Computed values

## SnSiC2 [R3m], on the lattice of GeSiC2
rev-vdW-DF2 results
lowest zone-center optical phonon frequency (negative if imaginary): -56.95 cm^-1

## C6H2Br2N2O [P2_12_12_1], at 1 GPa
rVV10 results
lowest zone-center optical phonon frequency (negative if imaginary): 20.98 cm^-1

## C3H5F5NNb [Pna2_1]
HSE06+D3(BJ) results
lowest zone-center optical phonon frequency (negative if imaginary): 10.28 cm^-1

## C10H10Br2N2 [P-1], at 2 GPa
r²SCAN+D3(BJ) results
lowest zone-center optical phonon frequency (negative if imaginary): -30.15 cm^-1

## Cs2Eu2AsSb [P4mm]
r²SCAN results
lowest zone-center optical phonon frequency (negative if imaginary): 31.10 cm^-1

## Mg3HgZnS5 [R3m]
SevenNet-0 (machine-learned potential) results
lowest zone-center optical phonon frequency (negative if imaginary): 29.01 cm^-1

## CsCrTe2 [R3m]
PBEsol results
lowest zone-center optical phonon frequency (negative if imaginary): 56.15 cm^-1

## RhPtAl2 [Fm-3m]
PBEsol results
lowest zone-center optical phonon frequency (negative if imaginary): 126.0 cm^-1

## cubic hafnia
PBEsol results
lowest zone-center optical phonon frequency (negative if imaginary): 236.3 cm^-1

## CsK2AsO4 [I-42m]
MACE-MPA-0 (machine-learned potential) results
lowest zone-center optical phonon frequency (negative if imaginary): 41.43 cm^-1

## HfSiO4 [F-43m]
HSE06 results
lowest zone-center optical phonon frequency (negative if imaginary): 54.43 cm^-1

## Ti2SbBi [R-3m]
PBEsol results
lowest zone-center optical phonon frequency (negative if imaginary): 111.8 cm^-1